Simulation summary

Compound  Space group  System  Method  Remark  Isotropic ¹⁷⁷Hf hyperfine coupling a [MHz]  Axial ¹⁷⁷Hf hyperfine coupling b (A∥ = a + 2b) [MHz]
monoclinic HfO2  P21/c  N on O's site next to Ta on Hf's site, charge -1, spin 1/2, on the O site with 4 Hf at a mean 2.20 Å, about C1 symmetry, nucleus: Hf with 6 O at 2.06 to 2.26 Å and 1 N at 2.11 Å, 3.48 Å from the atom with the most spin  PBEsol on HSE06 geometries  hardly checked against measurements for such a metal; the isotropic part lacks core polarization  16.1  -0.61